First-principles data

When a freestanding sheet of MgGeSi₂O₆ (R3, #146) (1L) is calculated with MS2 (remark: doubtful), the electron affinity is 0.8 eV.